First-principles data

Task: estimate the PBEsol ΔSCF on r2SCAN+rVV10 geometries result for an N atom (in C6H18N3Ti; bonded to 2 C and Ti; accepting an H bond from O; one of 3 alike) of the adsorbed product of the step O-H* + Ti(NMe2)4 → O-Ti(NMe2)3* + HNMe2 on amorphous Ta2O5 surface with OH at an areal density of 4.7 nm⁻² (surface coverage 0.79 nm⁻²) (remark: its lab check passed, but had no case like this; one small patch, and a learned potential made the glass; the surface is metastable, as it has a lower form; the product may have lower forms).
Answer: N 1s XPS peak position on a binding-energy scale zeroed at the adsorbate-free surface's vacuum level and calibrated with one measured line 402.47 eV

Task: estimate the r2SCAN+rVV10 result for monoclinic (P21/c) Hf0.5Zr0.5O2 with Ce on 12.5% of the cation sites (stress-free, one quasi-random Hf14Zr14Ce4O64 cell).
Answer: mean atomic charge of Ce from Bader analysis 2.41 e, mean atomic charge of Hf from Bader analysis 2.72 e, mean atomic charge of Zr from Bader analysis 2.68 e and mean atomic charge of O from Bader analysis -1.33 e

Q: What does transition-state theory on optB88-vdW//r2SCAN+rVV10 give for the reaction Ti(NMe2)4 → Ti(NMe2)3* + NMe2* (Ti(NMe2)4 = tetrakis(dimethylamido)titanium) on Mo(110) (clean surface) (1.12 nm² slab cell, gas phase at 10 Pa) (remark: r2SCAN+rVV10 missed its lab check on sticking probabilities; the product can fall back, so it assumes a further step that takes 1 s; with estimated vibrations)?
A: The log10 of the site-normalized net reaction rate in s⁻¹ at 150 °C, with competing channels neglected is -3.6, the log10 of the site-normalized net reaction rate in s⁻¹ at 250 °C, with competing channels neglected is -3.0, the log10 of the site-normalized net reaction rate in s⁻¹ at 350 °C, with competing channels neglected is -2.6 and the log10 of the site-normalized net reaction rate in s⁻¹ at 450 °C, with competing channels neglected is -2.3.

Task: estimate the LAK on r2SCAN geometries result for an O atom (bonded to 2 Ga and 1 Zn; 2.89 Å from the defect) at an O vacancy (charge 0; the missing O was bonded to 1 Ga and 2 Zn; nearest metals Zn at 1.3 Å, Ga at 1.8 Å, Zn at 2.8 Å, Ga at 3.0 Å and Zn at 3.1 Å) in Ga-Zn-O in the amorphous phase (Ga:Zn at. ratio 2:1) (remark: such values missed their lab check; a learned potential made the glass; includes a lasting rearrangement of the glass).
Answer: nuclear quadrupole coupling constant C_Q of ¹⁷O 5.18 MHz

Q: What does PBE0-D3(BJ)//ωB97X-D3(BJ) give for the gas-phase electron-impact dissociative ionization CFCl2Br + e⁻ → Br⁺ + CFCl2 + 2e⁻?
A: The thermochemical threshold at 0 K is 14.17 eV.

Q: What does a collision-limit estimate on r2SCAN-D4//PBE0-D3(BJ) give for the gas-phase reaction GaH(NMe2)2 → Ga(NMe2)2 + H (remark: not checked against measurements)?
A: The log10(k∞,max/s⁻¹) at 200 °C is -19.4, the log10(k∞,max/s⁻¹) at 300 °C is -13.1 and the log10(k∞,max/s⁻¹) at 400 °C is -8.7.

Task: estimate the DFT-r2SCAN result for an O atom (bonded to 4 Zn; 3.90 Å from the defect) at an O vacancy (charge +2; the missing O was bonded to 4 Zn; nearest metals Zn at 1.7 Å, Zn at 2.1 Å, Zn at 2.9 Å, Zn at 2.9 Å and Zn at 3.0 Å) in In-Zn-O in the amorphous phase (In:Zn at. ratio 1:5) (remark: such values missed their lab check; a learned potential made the glass).
Answer: nuclear quadrupole coupling constant C_Q of ¹⁷O 1.95 MHz and asymmetry parameter of the nuclear quadrupole interaction 0.76

Q: What does DFT-HSE06 give for polar orthorhombic (Pca21) ZrO2 with Te on 6.25% of the cation sites (stress-free, one quasi-random Zr30Te2O64 cell, single domain, axis 1 the long one and 3 along the polarization as counted from fluorite) (remark: not checked against measurements)?
A: The elastic modulus C44 is 88 GPa, the elastic modulus C55 is 82 GPa and the elastic modulus C66 is 113 GPa.

Q: What does DFT-r2SCAN give for a Zn atom (bonded to 4 O; 3.17 Å from the defect) at an O vacancy (charge 0; the missing O was bonded to 1 Ga and 2 Zn; nearest metals Ga at 1.5 Å, Zn at 1.6 Å, Zn at 1.7 Å, Zn at 3.2 Å and Ga at 3.3 Å) in amorphous phase of In-Ga-Zn-O with 1:1:2 cation stoichiometry (remark: such values missed their lab check; a learned potential made the glass)?
A: The ⁶⁷Zn quadrupole coupling constant (C_Q) is -24.4 MHz and the asymmetry parameter of the nuclear quadrupole interaction is 0.24.

Task: estimate the one-shot HSE06 on r2SCAN+rVV10 orbitals and geometries result for an isolated slab with 6 metal-atom layers built from bulk P21/c ZrO2 in the (001) orientation (H2O adsorbed on both faces, 3 per 27 Å² on each) (remark: not checked against measurements; some molecules are loosely bound and turn easily; sensitive to the arrangement of H; the k-mesh can miss a band edge).
Answer: χ (from bulk CBM, face with higher E_vac) 2.51 eV and EA (bulk band edge, lower-vacuum-level surface) 1.55 eV

Task: estimate the r2SCAN-D4//ωB97X-D3(BJ) result for the gas-phase ion-pair formation e⁻ + SeO2F2 → SeO2F⁺ (rearranged) + F⁻ + e⁻ (remark: not checked against measurements).
Answer: thermochemical threshold at 0 K 10.89 eV

Task: estimate the DFT-HSE06 result for substitutional Ir on the Si site (IrSi) in quartz (silicon(IV) oxide) (P3221) (overall spin moment 2 μB when the defect charge is -3, 1 μB when it is -4) (remark: the spin is unsure; an unsure charge correction; such values missed their lab check).
Answer: full width at half maximum of the emission band at 0 K for hole capture at charge -4 0.58 eV

Task: estimate the DFT (LDA) result for rs-AlN with 18.8% Si and 6.25% charge-compensating vacancies on the cation sites (zero external stress, random alloy modelled by one Al36Si9N48 SQS) (remark: the same calculation in r2SCAN+rVV10 missed its lab check).
Answer: ΔE relative to wurtzite 224.1 meV per formula unit

Q: What does DFT-r2SCAN give for a vacancy of O next to a vacancy of O in InGaZnO4 (P2/m) (with its cations ordered, on the O site with 3 In + 1 Zn neighbours at a mean 2.12 Å and the O site with 3 In + 1 Zn neighbours at a mean 2.12 Å, net spin 1 μB at charge +1 and 0 μB at charge 0, in a metastable form at charge 0) (remark: one charge is never the lowest (negative U); one charge would lose its carrier to a band; such values missed their lab check)?
A: The reorganization energy in charge state +1, from the optimized geometry of charge state 0 is 1.08 eV, the Huang–Rhys S of the final charge state +1 after a vertical transition at the geometry of charge state 0 is 57, the ħω_eff, charge state q = +1, along the +1/0 configuration coordinate is 15 meV, the ħω_eff, charge state q = 0, along the +1/0 configuration coordinate is 14 meV and the full width at half maximum of the emission band at 0 K for hole capture at charge 0 is 0.38 eV.

Q: What does transition-state theory on r2SCAN+rVV10 give for (2,4-dimethylpentadienyl)(ethylcyclopentadienyl)ruthenium adsorbed on amorphous Si3N4 with 4.3×10¹⁴ cm⁻² NH2 and 4.3×10¹⁴ cm⁻² NH (surface cell area 1.16 nm²) (remark: not checked against measurements; one patch of a glass that a learned potential made; the slab has a lower form)?
A: The molecular desorption activation energy from the local Arrhenius slope at 250 °C is 0.85 eV, the log10 A (s⁻¹), molecular desorption, 250 °C is 18.1, the log10 of the rate constant for non-dissociative desorption in s⁻¹ at 150 °C is 7.9, the log10 of the rate constant for non-dissociative desorption in s⁻¹ at 250 °C is 9.9, the log10 of the rate constant for non-dissociative desorption in s⁻¹ at 350 °C is 11.2 and the log10 of the rate constant for non-dissociative desorption in s⁻¹ at 450 °C is 12.1.

Q: What does HSE06 on r2SCAN geometries give for an O atom (bonded to 1 In, 1 Ga and 1 Zn; 2.75 Å from the defect) at an O vacancy holding one H (charge +1; as H on metal; the missing O was bonded to 2 In and 1 Ga; nearest metals Ga at 1.8 Å, In at 2.2 Å, In at 2.4 Å, Ga at 3.4 Å and Zn at 3.5 Å) in amorphous phase of In-Ga-Zn-O with 3:1:2 cation stoichiometry (remark: such values missed their lab check; a learned potential made the glass)?
A: The nuclear quadrupole coupling constant C_Q of ¹⁷O is 5.37 MHz.

Q: What does DFT-r2SCAN give for interstitial O paired with an interstitial H atom (O_i–H_i) in ordered Hf0.5Zr0.5O2 (Pc) (polar orthorhombic phase, Hf and Zr in alternate (001) planes, charge -3, C1 symmetry, local vibrational mode: the 4th highest of 4, mostly of atoms other than the defect's H and O) (remark: its lab check passed, but had no case like this; may lie within the host's longitudinal optical band)?
A: The harmonic wavenumber shift Δν on substituting ¹⁸O for ¹⁶O at the defect's oxygen site is -2.4 cm⁻¹.

Q: What does optB88-vdW//r2SCAN+rVV10 give for the reaction [C4H12NSi]* + Ru(tmm)(CO)3 → [C4H12NSi]Ru(tmm)(CO)2* + CO (Ru(tmm)(CO)3 = tricarbonyl(trimethylenemethane)ruthenium) at a full inhibitor layer of bis(dimethylamino)dimethylsilane (bound by SiMe2(NMe2)2 + H* → SiC4H12N* + C2H7N; 1.7 per nm²) on amorphous HfO2 with 6.7 OH per nm² (1.19 nm² cell) (remark: not checked against measurements; one patch of a glass that a learned potential made)?
A: The reaction energy from the separated reactants to the adsorbed products is 0.90 eV and the ΔEr for non-interacting reactants going to non-interacting products is 0.91 eV.

Q: What does LC-ωPBE-D3(BJ)/SMD//B3LYP-D4 give for H2SO4-promoted Si–N hydrolysis of the silicon nitride model cluster SiF3-N(SiH3)2 in water (associative mechanism, 3 additional explicit waters, preformed etchant complex at 1 mol/L) (remark: this method missed its lab check)?
A: The ΔG(separated reactants → reactant complex) at 25 °C is 25.5 kJ/mol, the G(TS1) − G(separated reactants) for Si–O bond formation with H transfer at 25 °C is 43.5 kJ/mol, the relative free energy ΔG of the adduct IM1 at 25 °C (separated reactants taken as zero) is 32.1 kJ/mol, the ΔG of TS2 vs. separated reactants (H transfer, 25 °C) is 41.6 kJ/mol, the Gibbs free energy change from the separated reactants to the second intermediate, an adduct, at 25 °C is 16.5 kJ/mol and the TS3 free energy referenced to the free reactants (Si-O bond making, 25 °C) is 45.1 kJ/mol.

Q: What does r2SCAN+rVV10//rev-vdW-DF2 give for breakdown of SiHOH already adsorbed on ruthenium (10-15) into OH* and SiH* (remark: the same calculation in rev-vdW-DF2 missed its lab check; the barrier may be far too high, as the path may not begin at the reactant's lowest pose)?
A: The activation barrier relative to the adsorbed reactant is 0.80 eV.

Q: What does r2SCAN+rVV10 give for polar o-Hf0.5Zr0.5O2 with 6.25% of the cations replaced by Al and 1.56% of the O sites left vacant as compensation (ε_biax = +2%, (111) film, one Hf15Zr15Al2O63 SQS, monodomain, axes: 1 long, 3 along P (P = 0 in fluorite)) (remark: not checked against measurements)?
A: The elastic modulus C44 is 70 GPa, the elastic modulus C55 is 2 GPa and the elastic modulus C66 is 88 GPa.

Task: estimate the a collision-limit estimate on PBE0-D3(BJ) result for the gas-phase reaction TiF2(OH)2 → TiF2(OH) + OH (remark: not checked against measurements).
Answer: log10(k∞,max/s⁻¹) at 200 °C -29.8, log10(k∞,max/s⁻¹) at 300 °C -21.6 and log10(k∞,max/s⁻¹) at 400 °C -15.9

Task: estimate the PBEsol on rescaled r2SCAN geometries result for an unsupported 0.84-nm-thick nanosheet with (10-10) faces, made of MoP (molybdenum monophosphide) (P-6m2) (thickness: 6 atomic layers, surfaces: nonequivalent, top termination: P).
Answer: density of states at the Fermi level 0.828 states/(eV atom)

Task: estimate the r2SCAN with spin–orbit coupling + Boltzmann transport with a constant mean free path result for InIrLi2 (F-43m) (structure optimized with r2SCAN) (remark: the same calculation in r2SCAN missed its lab check; the mean Hall coefficient's sign depends on the scattering that is assumed).
Answer: ordinary low-field Hall coefficient RH at 295 K (negative for electrons) -0.571 ×10⁻¹⁰ m³/C